{"compound": "tetragonal Ni₂LuSi₂", "space_group": "No. 139", "method": "RPBE + Boltzmann transport", "remark": "the same calculation in r2SCAN missed its lab check", "a-axis electron mean free path at 295 K, ρλ/ρ_ph [nm]": 5.56, "c-axis electron mean free path at 295 K, ρλ/ρ_ph [nm]": 6.40, "a-axis electron mean free path at 295 K (current-weighted average) [nm]": 6.53, "c-axis electron mean free path at 295 K (current-weighted average) [nm]": 7.20}
{"compound": "tetragonal Co₂ScSi₂", "space_group": "No. 139", "method": "RPBE + Boltzmann transport", "remark": "the same calculation in r2SCAN missed its lab check", "a-axis electron mean free path at 295 K, ρλ/ρ_ph [nm]": 7.36, "c-axis electron mean free path at 295 K, ρλ/ρ_ph [nm]": 9.32, "a-axis electron mean free path at 295 K (current-weighted average) [nm]": 8.62, "c-axis electron mean free path at 295 K (current-weighted average) [nm]": 9.61}
{"compound": "tetragonal Cu₂CaSi₂", "space_group": "No. 139", "method": "RPBE + Boltzmann transport", "remark": "the same calculation in r2SCAN missed its lab check", "a-axis electron mean free path at 295 K, ρλ/ρ_ph [nm]": 13.9, "c-axis electron mean free path at 295 K, ρλ/ρ_ph [nm]": 14.0, "a-axis electron mean free path at 295 K (current-weighted average) [nm]": 14.6, "c-axis electron mean free path at 295 K (current-weighted average) [nm]": 14.5}
{"compound": "rock-salt ZrN", "space_group": "Fm-3m", "method": "r²SCAN + SOC + Boltzmann transport", "remark": "the same calculation in r2SCAN missed its lab check; the phonons aren't converged", "EMFP at 295 K (ρλ product / phonon-limited resistivity) [nm]": 4.69, "λ_e (current-weighted, T = 295 K) [nm]": 4.85}
{"compound": "L12 Al3Lu", "space_group": "Pm-3m", "method": "r²SCAN + Boltzmann transport", "remark": "this method missed its lab check", "EMFP at 295 K (ρλ product / phonon-limited resistivity) [nm]": 19.6, "λ_e (current-weighted, T = 295 K) [nm]": 21.0}
{"compound": "CsCl-type AlRh", "method": "r²SCAN + Boltzmann transport", "remark": "this method missed its lab check", "EMFP at 295 K (ρλ product / phonon-limited resistivity) [nm]": 42.3, "λ_e (current-weighted, T = 295 K) [nm]": 60.8}
{"compound": "delta′-Al3Li", "space_group": "Pm-3m", "method": "RPBE + Boltzmann transport", "remark": "the same calculation in r2SCAN missed its lab check", "EMFP at 295 K (ρλ product / phonon-limited resistivity) [nm]": 16.2, "λ_e (current-weighted, T = 295 K) [nm]": 17.2}
{"compound": "C49 HfSi₂", "space_group": "No. 63", "method": "r²SCAN + Boltzmann transport", "remark": "this method missed its lab check", "a-axis electron mean free path at 295 K, ρλ/ρ_ph [nm]": 14.3, "b-axis electron mean free path at 295 K, ρλ/ρ_ph [nm]": 11.3, "c-axis electron mean free path at 295 K, ρλ/ρ_ph [nm]": 14.1, "a-axis electron mean free path at 295 K (current-weighted average) [nm]": 16.0, "electron mean free path along [010], weighted by contribution to the current, at 295 K [nm]": 12.2, "c-axis electron mean free path at 295 K (current-weighted average) [nm]": 15.5}
{"compound": "L10 AlTi", "method": "PBEsol + Boltzmann transport", "remark": "the same calculation in r2SCAN missed its lab check", "a-axis electron mean free path at 295 K, ρλ/ρ_ph [nm]": 5.03, "c-axis electron mean free path at 295 K, ρλ/ρ_ph [nm]": 3.50, "a-axis electron mean free path at 295 K (current-weighted average) [nm]": 5.48, "c-axis electron mean free path at 295 K (current-weighted average) [nm]": 5.12}
{"compound": "cubic GaPdLi₂", "space_group": "No. 216", "method": "r²SCAN + SOC + Boltzmann transport", "remark": "the same calculation in r2SCAN missed its lab check", "EMFP at 295 K (ρλ product / phonon-limited resistivity) [nm]": 9.48, "λ_e (current-weighted, T = 295 K) [nm]": 10.0}
{"compound": "β-AlNi", "method": "PBEsol + Boltzmann transport", "remark": "the same calculation in r2SCAN missed its lab check", "EMFP at 295 K (ρλ product / phonon-limited resistivity) [nm]": 13.6, "λ_e (current-weighted, T = 295 K) [nm]": 19.2}
{"compound": "cubic In₂RuLi", "space_group": "No. 225", "method": "RPBE + Boltzmann transport", "remark": "the same calculation in r2SCAN missed its lab check", "EMFP at 295 K (ρλ product / phonon-limited resistivity) [nm]": 8.67, "λ_e (current-weighted, T = 295 K) [nm]": 9.39}
{"compound": "AlB2-type TaB₂", "space_group": "No. 191", "method": "r²SCAN + Boltzmann transport", "remark": "this method missed its lab check", "a-axis electron mean free path at 295 K, ρλ/ρ_ph [nm]": 5.04, "c-axis electron mean free path at 295 K, ρλ/ρ_ph [nm]": 4.91, "a-axis electron mean free path at 295 K (current-weighted average) [nm]": 5.77, "c-axis electron mean free path at 295 K (current-weighted average) [nm]": 5.67}
{"compound": "W2CoB2", "space_group": "Immm", "method": "r²SCAN + SOC + Boltzmann transport", "remark": "the same calculation in r2SCAN missed its lab check", "a-axis electron mean free path at 295 K, ρλ/ρ_ph [nm]": 5.25, "b-axis electron mean free path at 295 K, ρλ/ρ_ph [nm]": 5.58, "c-axis electron mean free path at 295 K, ρλ/ρ_ph [nm]": 5.48, "a-axis electron mean free path at 295 K (current-weighted average) [nm]": 5.57, "electron mean free path along [010], weighted by contribution to the current, at 295 K [nm]": 6.07, "c-axis electron mean free path at 295 K (current-weighted average) [nm]": 5.95}
{"compound": "cubic AlAg₂Li", "space_group": "No. 225", "method": "PBEsol + Boltzmann transport", "remark": "the same calculation in r2SCAN missed its lab check", "EMFP at 295 K (ρλ product / phonon-limited resistivity) [nm]": 18.8, "λ_e (current-weighted, T = 295 K) [nm]": 19.7}
{"compound": "CsCl-type AgLi", "method": "PBEsol + Boltzmann transport", "remark": "the same calculation in r2SCAN missed its lab check", "EMFP at 295 K (ρλ product / phonon-limited resistivity) [nm]": 13.1, "λ_e (current-weighted, T = 295 K) [nm]": 14.7}
{"compound": "CrB-type WB", "method": "PBEsol + Boltzmann transport", "remark": "the same calculation in r2SCAN missed its lab check", "a-axis electron mean free path at 295 K, ρλ/ρ_ph [nm]": 5.26, "b-axis electron mean free path at 295 K, ρλ/ρ_ph [nm]": 6.07, "c-axis electron mean free path at 295 K, ρλ/ρ_ph [nm]": 4.94, "a-axis electron mean free path at 295 K (current-weighted average) [nm]": 5.72, "electron mean free path along [010], weighted by contribution to the current, at 295 K [nm]": 6.74, "c-axis electron mean free path at 295 K (current-weighted average) [nm]": 5.86}
{"compound": "gamma′-AlCu₃", "system": "axes labelled so that a is shorter than b", "method": "RPBE + Boltzmann transport", "remark": "the same calculation in r2SCAN missed its lab check", "a-axis electron mean free path at 295 K, ρλ/ρ_ph [nm]": 18.1, "b-axis electron mean free path at 295 K, ρλ/ρ_ph [nm]": 14.8, "c-axis electron mean free path at 295 K, ρλ/ρ_ph [nm]": 14.1, "a-axis electron mean free path at 295 K (current-weighted average) [nm]": 19.3, "electron mean free path along [010], weighted by contribution to the current, at 295 K [nm]": 17.1, "c-axis electron mean free path at 295 K (current-weighted average) [nm]": 16.0}
{"compound": "TiNi2Cu", "space_group": "Pmmn", "system": "with the a axis shorter than b", "method": "r²SCAN + Boltzmann transport", "remark": "this method missed its lab check", "a-axis electron mean free path at 295 K, ρλ/ρ_ph [nm]": 8.74, "b-axis electron mean free path at 295 K, ρλ/ρ_ph [nm]": 8.16, "c-axis electron mean free path at 295 K, ρλ/ρ_ph [nm]": 7.92, "a-axis electron mean free path at 295 K (current-weighted average) [nm]": 9.58, "electron mean free path along [010], weighted by contribution to the current, at 295 K [nm]": 9.37, "c-axis electron mean free path at 295 K (current-weighted average) [nm]": 9.01}
{"compound": "hcp Zn", "method": "PBEsol + Boltzmann transport", "a-axis electron mean free path at 295 K, ρλ/ρ_ph [nm]": 19.8, "c-axis electron mean free path at 295 K, ρλ/ρ_ph [nm]": 12.7, "a-axis electron mean free path at 295 K (current-weighted average) [nm]": 20.2, "c-axis electron mean free path at 295 K (current-weighted average) [nm]": 14.7}
{"compound": "RuSb", "space_group": "Pnma", "method": "RPBE + Boltzmann transport", "remark": "the same calculation in r2SCAN missed its lab check; the mean free path is too short for Boltzmann transport to be reliable", "a-axis electron mean free path at 295 K, ρλ/ρ_ph [nm]": 1.34, "b-axis electron mean free path at 295 K, ρλ/ρ_ph [nm]": 2.23, "c-axis electron mean free path at 295 K, ρλ/ρ_ph [nm]": 1.67, "a-axis electron mean free path at 295 K (current-weighted average) [nm]": 1.66, "electron mean free path along [010], weighted by contribution to the current, at 295 K [nm]": 2.65, "c-axis electron mean free path at 295 K (current-weighted average) [nm]": 1.96}
{"compound": "trigonal In₃Pd₂", "space_group": "No. 164", "method": "PBEsol + Boltzmann transport", "remark": "the same calculation in r2SCAN missed its lab check", "a-axis electron mean free path at 295 K, ρλ/ρ_ph [nm]": 16.5, "c-axis electron mean free path at 295 K, ρλ/ρ_ph [nm]": 15.8, "a-axis electron mean free path at 295 K (current-weighted average) [nm]": 17.3, "c-axis electron mean free path at 295 K (current-weighted average) [nm]": 16.4}
{"compound": "PtAg3", "space_group": "Pm-3m", "method": "RPBE + Boltzmann transport", "remark": "the same calculation in r2SCAN missed its lab check", "EMFP at 295 K (ρλ product / phonon-limited resistivity) [nm]": 35.5, "λ_e (current-weighted, T = 295 K) [nm]": 38.1}
{"compound": "Cu2Al3", "space_group": "P-3m1", "method": "r²SCAN + Boltzmann transport", "remark": "this method missed its lab check", "a-axis electron mean free path at 295 K, ρλ/ρ_ph [nm]": 21.7, "c-axis electron mean free path at 295 K, ρλ/ρ_ph [nm]": 20.3, "a-axis electron mean free path at 295 K (current-weighted average) [nm]": 23.1, "c-axis electron mean free path at 295 K (current-weighted average) [nm]": 22.1}